First-principles data

Calculations on an O atom (bonded to 4 In; 2.69 Å from the defect) at an O vacancy (charge 0; the missing O was bonded to 3 In; nearest metals In at 1.7 Å, In at 2.1 Å, In at 2.1 Å, In at 3.1 Å and In at 3.6 Å) in In-Ga-Zn oxide (amorphous, 10:1:1 metal atomic ratio) with r2SCAN (remark: not checked against measurements; a learned potential made the glass; with the core hole its sign may differ) yield an initial-state contribution to the O 1s binding energy shift from the average over O atoms in the defect-free film of 0.41 eV and an initial-state O 1s core-level shift (CLS) from the same atom's binding energy in the pristine structure of 0.28 eV.
Calculations on an O atom (bonded to 2 In, 1 Ga and 1 Zn; 3.95 Å from the defect) at interstitial H (charge -1; as a hydroxyl; nearest metals Ga at 2.6 Å, Zn at 2.6 Å, Zn at 2.8 Å, In at 2.9 Å and In at 3.1 Å) in a-InGaZnO4 with r2SCAN (remark: not checked against measurements; a learned potential made the glass; metals trap two of the electrons, and in HSE06 such forms are almost never as stable as charge +1; without the cell's charged background, about 0.2 eV higher per unit of positive charge; with the core hole its sign may differ) yield an initial-state contribution to the O 1s binding energy shift from the average over O atoms in the defect-free film of -0.53 eV and an initial-state O 1s core-level shift (CLS) from the same atom's binding energy in the pristine structure of -0.04 eV.
With r2SCAN, we obtain for an O atom (neighbours In at 2.08 Å (which has 4 O), In at 2.09 Å (5 O), In at 2.63 Å (6 O); 3.28 Å from the defect) at an O vacancy (charge 0; the missing O was bonded to 3 In and 1 Ga; nearest metals In at 1.9 Å, In at 2.2 Å, In at 2.5 Å, Ga at 3.1 Å and Ga at 3.5 Å) in amorphous In-Ga oxide (In:Ga = 3:1) (remark: not checked against measurements; a learned potential made the glass; it may ionize in a larger cell; includes a lasting rearrangement of the glass; with the core hole its sign may differ) an initial-state contribution to the O 1s binding energy shift from the average over O atoms in the defect-free film of -0.83 eV and an initial-state O 1s core-level shift (CLS) from the same atom's binding energy in the pristine structure of -0.92 eV.
Calculations on an O atom (bonded to 1 Ga and 2 Zn; 3.81 Å from the defect) at interstitial H (charge +1; as a hydroxyl; nearest metals Ga at 2.4 Å, Zn at 2.6 Å, Zn at 2.7 Å, Zn at 2.8 Å and Ga at 3.2 Å) in In-Ga-Zn oxide (amorphous, 1:3:6 metal atomic ratio) with r2SCAN (remark: not checked against measurements; a learned potential made the glass; without the cell's charged background, about 0.2 eV higher per unit of positive charge; with the core hole its sign may differ) yield an initial-state contribution to the O 1s binding energy shift from the average over O atoms in the defect-free film of 0.21 eV and an initial-state O 1s core-level shift (CLS) from the same atom's binding energy in the pristine structure of 0.06 eV.
Calculations on an O atom (neighbours Zn at 1.91 Å (which has 4 O), Zn at 2.00 Å (4 O), In at 2.11 Å (6 O); 2.09 Å from the defect) at an O vacancy holding one H (charge +1; as H on metal; the missing O was bonded to 1 In and 3 Zn; nearest metals Zn at 1.7 Å, In at 2.2 Å, Zn at 2.4 Å, Zn at 2.5 Å and In at 3.3 Å) in amorphous In-Zn mixed oxide with a molar In-to-Zn ratio of 1:1 with r2SCAN (remark: not checked against measurements; a learned potential made the glass; without the cell's charged background, about 0.2 eV higher per unit of positive charge; with the core hole its sign may differ) yield an initial-state contribution to the O 1s binding energy shift from the average over O atoms in the defect-free film of -0.31 eV and an initial-state O 1s core-level shift (CLS) from the same atom's binding energy in the pristine structure of 0.33 eV.
With r2SCAN, we obtain for an O atom (bonded to 3 Zn; to 4 Zn without the defect; 2.55 Å from the defect) at an O vacancy holding one H (charge +1; as H on metal; the missing O was bonded to 1 In and 4 Zn; nearest metals Zn at 1.8 Å, Zn at 2.2 Å, In at 2.2 Å, Zn at 2.6 Å and Zn at 2.7 Å) in amorphous In-Zn mixed oxide with a molar In-to-Zn ratio of 1:5 (remark: not checked against measurements; a learned potential made the glass; without the cell's charged background, about 0.2 eV higher per unit of positive charge; with the core hole its sign may differ) an initial-state contribution to the O 1s binding energy shift from the average over O atoms in the defect-free film of -0.44 eV and an initial-state O 1s core-level shift (CLS) from the same atom's binding energy in the pristine structure of -0.29 eV.
With r2SCAN, we obtain for an O atom (neighbours In at 2.14 Å (which has 7 O), In at 2.15 Å (5 O), In at 2.21 Å (6 O), In at 2.41 Å (6 O); 2.91 Å from the defect) at an O vacancy holding two H (charge 0; as two H on metals; the missing O was bonded to 4 In; nearest metals In at 2.1 Å, In at 2.2 Å, In at 2.6 Å, In at 2.6 Å and In at 3.5 Å) in amorphous In-Ga mixed oxide with a molar In-to-Ga ratio of 2:1 (remark: not checked against measurements; a learned potential made the glass; with the core hole its sign may differ) an initial-state contribution to the O 1s binding energy shift from the average over O atoms in the defect-free film of -0.07 eV and an initial-state O 1s core-level shift (CLS) from the same atom's binding energy in the pristine structure of 0.74 eV.
With r2SCAN, we obtain for an O atom (bonded to 1 In and 2 Ga; 3.92 Å from the defect) at an O vacancy (charge +2; the missing O was bonded to 3 Ga; nearest metals Ga at 2.0 Å, Ga at 2.1 Å, Ga at 2.2 Å, Ga at 2.9 Å and Ga at 3.5 Å) in In-Ga-Zn oxide (amorphous, 1:4:1 metal atomic ratio) (remark: not checked against measurements; a learned potential made the glass; includes a lasting rearrangement of the glass; without the cell's charged background, about 0.2 eV higher per unit of positive charge; with the core hole its sign may differ) an initial-state contribution to the O 1s binding energy shift from the average over O atoms in the defect-free film of 0.66 eV and an initial-state O 1s core-level shift (CLS) from the same atom's binding energy in the pristine structure of 0.82 eV.
Calculations on an O atom (bonded to 1 In and 2 Ga; 2.41 Å from the defect) at interstitial H (charge -1; as H on metal; nearest metals In at 1.7 Å, In at 2.1 Å, Zn at 2.9 Å, Ga at 3.0 Å and In at 3.1 Å) in In-Ga-Zn oxide (amorphous, 4:2:3 metal atomic ratio) with r2SCAN (remark: not checked against measurements; a learned potential made the glass; usually not the lowest form at this charge; without the cell's charged background, about 0.2 eV higher per unit of positive charge; with the core hole its sign may differ) yield an initial-state contribution to the O 1s binding energy shift from the average over O atoms in the defect-free film of 0.53 eV and an initial-state O 1s core-level shift (CLS) from the same atom's binding energy in the pristine structure of 0.19 eV.
Calculations on an O atom (bonded to 1 In, 1 Ga and 1 Zn; 2.80 Å from the defect) at an O vacancy holding one H (charge +1; as H on metal; the missing O was bonded to 2 In, 1 Ga and 1 Zn; nearest metals Ga at 1.8 Å, In at 2.1 Å, Zn at 2.5 Å, In at 2.5 Å and In at 3.6 Å) in amorphous In-Ga-Zn oxide (In:Ga:Zn = 2:3:1) with r2SCAN (remark: not checked against measurements; a learned potential made the glass; without the cell's charged background, about 0.2 eV higher per unit of positive charge; with the core hole its sign may differ) yield an initial-state contribution to the O 1s binding energy shift from the average over O atoms in the defect-free film of 0.08 eV and an initial-state O 1s core-level shift (CLS) from the same atom's binding energy in the pristine structure of 0.06 eV.
With r2SCAN, we obtain for an O atom (bonded to 2 In and 2 Ga; to 2 In and 1 Ga without the defect; 2.78 Å from the defect) at an O vacancy holding one H (charge -1; as H on metal; the missing O was bonded to 2 In and 2 Zn; nearest metals Zn at 1.5 Å, Zn at 2.1 Å, In at 2.5 Å, In at 2.5 Å and In at 2.9 Å) in In-Ga-Zn oxide (amorphous, 2:1:1 metal atomic ratio) (remark: not checked against measurements; a learned potential made the glass; it may ionize in a larger cell; metals trap two of the electrons, and in HSE06 such forms are almost never as stable as charge +1; includes a lasting rearrangement of the glass; without the cell's charged background, about 0.2 eV higher per unit of positive charge; with the core hole its sign may differ) an initial-state contribution to the O 1s binding energy shift from the average over O atoms in the defect-free film of 0.13 eV and an initial-state O 1s core-level shift (CLS) from the same atom's binding energy in the pristine structure of 0.37 eV.
Calculations on an O atom (bonded to 2 In and 1 Ga; 3.29 Å from the defect) at interstitial H (charge +1; as a hydroxyl; nearest metals In at 2.6 Å, In at 2.7 Å, In at 2.8 Å, Ga at 2.8 Å and In at 3.0 Å) in In-Ga-Zn oxide (amorphous, 3:1:1 metal atomic ratio) with r2SCAN (remark: not checked against measurements; a learned potential made the glass; without the cell's charged background, about 0.2 eV higher per unit of positive charge; with the core hole its sign may differ) yield an initial-state contribution to the O 1s binding energy shift from the average over O atoms in the defect-free film of -0.03 eV and an initial-state O 1s core-level shift (CLS) from the same atom's binding energy in the pristine structure of 0.05 eV.
Calculations on an O atom (bonded to 4 In; 3.74 Å from the defect) at interstitial H (charge +1; as a hydroxyl; nearest metals In at 2.6 Å, In at 2.6 Å, In at 2.7 Å, In at 2.8 Å and Zn at 3.5 Å) in In-Ga-Zn oxide (amorphous, 5:1:6 metal atomic ratio) with r2SCAN (remark: not checked against measurements; a learned potential made the glass; includes a lasting rearrangement of the glass; without the cell's charged background, about 0.2 eV higher per unit of positive charge; with the core hole its sign may differ) yield an initial-state contribution to the O 1s binding energy shift from the average over O atoms in the defect-free film of 0.59 eV and an initial-state O 1s core-level shift (CLS) from the same atom's binding energy in the pristine structure of -0.06 eV.
Calculations on an O atom (of a hydroxyl; neighbours In at 2.27 Å (which has 6 O), In at 2.32 Å (6 O), In at 2.44 Å (5 O); H at 1.004 Å; 1.0 Å from the defect) at interstitial H (charge -1; as a hydroxyl; nearest metals Ga at 2.5 Å, In at 2.5 Å, In at 2.6 Å, In at 2.7 Å and Zn at 2.8 Å) in In-Ga-Zn oxide (amorphous, 1:1:4 metal atomic ratio) with r2SCAN (remark: not checked against measurements; a learned potential made the glass; it may ionize in a larger cell; metals trap two of the electrons, and in HSE06 such forms are almost never as stable as charge +1; includes a lasting rearrangement of the glass; without the cell's charged background, about 0.2 eV higher per unit of positive charge; with the core hole its sign may differ) yield an initial-state contribution to the O 1s binding energy shift from the average over O atoms in the defect-free film of 0.30 eV and an initial-state O 1s core-level shift (CLS) from the same atom's binding energy in the pristine structure of 0.77 eV.
With r2SCAN, we obtain for an O atom (bonded to 3 In; to 4 In without the defect; 3.33 Å from the defect) at an O vacancy (charge 0; the missing O was bonded to 3 In and 1 Ga; nearest metals In at 1.3 Å, Ga at 2.0 Å, In at 2.4 Å, In at 2.5 Å and Zn at 3.1 Å) in In-Ga-Zn oxide (amorphous, 1:2:1 metal atomic ratio) (remark: not checked against measurements; a learned potential made the glass; with the core hole its sign may differ) an initial-state contribution to the O 1s binding energy shift from the average over O atoms in the defect-free film of -0.17 eV and an initial-state O 1s core-level shift (CLS) from the same atom's binding energy in the pristine structure of -0.07 eV.
With r2SCAN, we obtain for an O atom (bonded to 2 Ga and 1 Zn; 2.61 Å from the defect) at an O vacancy (charge 0; the missing O was bonded to 2 In and 1 Ga; nearest metals Ga at 1.6 Å, In at 1.7 Å, In at 2.2 Å, Zn at 2.7 Å and Ga at 2.7 Å) in In-Ga-Zn oxide (amorphous, 1:3:2 metal atomic ratio) (remark: not checked against measurements; a learned potential made the glass; with the core hole its sign may differ) an initial-state contribution to the O 1s binding energy shift from the average over O atoms in the defect-free film of 0.08 eV and an initial-state O 1s core-level shift (CLS) from the same atom's binding energy in the pristine structure of -0.08 eV.
Calculations on interstitial H (charge +1) in amorphous In-Ga-Zn oxide (In:Ga:Zn = 1:1:2) with r2SCAN (remark: not checked against measurements; a learned potential made the glass; without the cell's charged background, about 0.2 eV higher per unit of positive charge; with the core hole its sign may differ; some sites include a lasting rearrangement of the glass) yield an initial-state O 1s BE shift (avg. over non-OH O within 4 Å of the defect vs. same atoms without it, avg. of 23 sites) of 0.10 eV, an initial-state ΔEB(O 1s) (mean for non-hydroxyl O within 4 Å of the defect, referenced to the same atoms in the defect-free cell, lowest of 23 sites) of -0.09 eV and a highest of 23 per-site averages of the initial-state O 1s XPS binding energy shift for non-hydroxyl oxygen within 4 Å of the defect, with respect to the same atoms in its absence of 0.24 eV.
Calculations on an O atom (bonded to 3 In; 2.65 Å from the defect) at interstitial H (charge -1; as H on metal; nearest metals In at 1.9 Å, In at 2.0 Å, In at 2.9 Å, In at 3.1 Å and In at 3.1 Å) in a-In2O3 with r2SCAN (remark: not checked against measurements; a learned potential made the glass; usually not the lowest form at this charge; without the cell's charged background, about 0.2 eV higher per unit of positive charge; with the core hole its sign may differ) yield an initial-state contribution to the O 1s binding energy shift from the average over O atoms in the defect-free film of 0.33 eV and an initial-state O 1s core-level shift (CLS) from the same atom's binding energy in the pristine structure of 0.28 eV.
Calculations on an O atom (bonded to 1 In and 3 Ga; 3.25 Å from the defect) at interstitial H (charge +1; as a hydroxyl; nearest metals Ga at 2.3 Å, In at 2.5 Å, In at 2.5 Å, Ga at 2.7 Å and Ga at 2.9 Å) in amorphous In-Ga mixed oxide with a molar In-to-Ga ratio of 1:2 with r2SCAN (remark: not checked against measurements; a learned potential made the glass; without the cell's charged background, about 0.2 eV higher per unit of positive charge; with the core hole its sign may differ) yield an initial-state contribution to the O 1s binding energy shift from the average over O atoms in the defect-free film of -0.06 eV and an initial-state O 1s core-level shift (CLS) from the same atom's binding energy in the pristine structure of 0.29 eV.
Calculations on an O atom (bonded to 2 Ga and 1 Zn; 2.49 Å from the defect) at an O vacancy holding two H (charge 0; as two H on metals; the missing O was bonded to 3 Ga; nearest metals Ga at 1.9 Å, Ga at 2.0 Å, Ga at 2.4 Å, Ga at 3.3 Å and Ga at 3.4 Å) in amorphous Ga-Zn mixed oxide with a molar Ga-to-Zn ratio of 2:1 with r2SCAN (remark: not checked against measurements; a learned potential made the glass; with the core hole its sign may differ) yield an initial-state contribution to the O 1s binding energy shift from the average over O atoms in the defect-free film of 0.15 eV and an initial-state O 1s core-level shift (CLS) from the same atom's binding energy in the pristine structure of -0.05 eV.
With r2SCAN, we obtain for an O atom (bonded to 4 Ga; 2.21 Å from the defect) at an O vacancy holding two H (charge 0; as two H on metals; the missing O was bonded to 3 Ga; nearest metals Ga at 1.7 Å, Ga at 1.9 Å, Ga at 2.1 Å, Ga at 2.9 Å and Ga at 3.2 Å) in a-Ga2O3 (remark: not checked against measurements; a learned potential made the glass; with the core hole its sign may differ) an initial-state contribution to the O 1s binding energy shift from the average over O atoms in the defect-free film of -0.02 eV and an initial-state O 1s core-level shift (CLS) from the same atom's binding energy in the pristine structure of 0.12 eV.
Calculations on an O atom (neighbours Zn at 1.95 Å (which has 4 O), In at 2.14 Å (6 O), In at 2.17 Å (5 O), In at 2.19 Å (6 O); 2.89 Å from the defect) at an O vacancy holding two H (charge 0; as two H on metals; the missing O was bonded to 2 In and 1 Zn; nearest metals In at 2.1 Å, In at 2.1 Å, Zn at 2.2 Å, In at 3.2 Å and Zn at 3.2 Å) in amorphous In-Ga-Zn oxide (In:Ga:Zn = 5:1:3) with r2SCAN (remark: not checked against measurements; a learned potential made the glass; with the core hole its sign may differ) yield an initial-state contribution to the O 1s binding energy shift from the average over O atoms in the defect-free film of -0.09 eV and an initial-state O 1s core-level shift (CLS) from the same atom's binding energy in the pristine structure of -0.61 eV.
With r2SCAN, we obtain for an O atom (bonded to 2 In and 2 Zn; 3.89 Å from the defect) at interstitial H (charge +1; as a hydroxyl; nearest metals Zn at 2.3 Å, Zn at 2.4 Å, Zn at 2.5 Å, Zn at 2.6 Å and Zn at 2.7 Å) in amorphous In-Zn mixed oxide with a molar In-to-Zn ratio of 1:3 (remark: not checked against measurements; a learned potential made the glass; without the cell's charged background, about 0.2 eV higher per unit of positive charge; with the core hole its sign may differ) an initial-state contribution to the O 1s binding energy shift from the average over O atoms in the defect-free film of 0.04 eV and an initial-state O 1s core-level shift (CLS) from the same atom's binding energy in the pristine structure of 0.01 eV.
Calculations on an O atom (bonded to 3 In and 1 Zn; 3.72 Å from the defect) at interstitial H (charge -1; as a hydroxyl; nearest metals Ga at 2.4 Å, In at 2.6 Å, In at 2.7 Å, Zn at 3.3 Å and In at 3.6 Å) in amorphous In-Ga-Zn oxide (In:Ga:Zn = 3:1:2) with r2SCAN (remark: not checked against measurements; a learned potential made the glass; it may ionize in a larger cell; metals trap two of the electrons, and in HSE06 such forms are almost never as stable as charge +1; without the cell's charged background, about 0.2 eV higher per unit of positive charge; with the core hole its sign may differ) yield an initial-state contribution to the O 1s binding energy shift from the average over O atoms in the defect-free film of 0.03 eV and an initial-state O 1s core-level shift (CLS) from the same atom's binding energy in the pristine structure of -0.07 eV.